| Compound | Symmetry | Functional | Remark | Energy difference ΔE with respect to the I4̄2m ordered configuration [meV atom⁻¹] |
|---|---|---|---|---|
| Cu₂GaAlS₄ | Ama2, orthorhombic | GGA-PBEsol | doubtful: it relaxed to a cell whose proportions differ from the given one's by over 8% | 38.84 |